First-principles data

Task: estimate the PBEsol ΔSCF on r2SCAN+rVV10 geometries result for a C atom (in a molecule with no bond to the surface; bonded to H, 2 C and Ru; C-C 1.44 to 1.52 Å, C-Ru 2.16 Å; one of 4 alike) of intact adsorbed (benzene)(1,3-cyclohexadiene)ruthenium on α-cristobalite SiO<sub>2</sub> (101) with silanol number α<sub>OH</sub> = 4.9 nm⁻² (single silanols) (adsorption density 0.61 nm⁻²) (remark: its lab check passed, but had no case like this).
Answer: core-level C 1s binding energy (from the vacuum level of the adsorbate-free surface, calibrated to one measured line) 289.56 eV